monoclinic Au1 Sn1 Te4 (space group P2/m) by r2SCAN+rVV10 -> 450 nm reflectance 38 %, 550 nm reflectance 40 %, 633 nm reflectance 42 %, 650 nm reflectance 42 %
tetragonal As2 Co2 Eu1 (space group I4/mmm) by r2SCAN -> 450 nm reflectance 37 %, 550 nm reflectance 48 %, 633 nm reflectance 52 %, 650 nm reflectance 52 %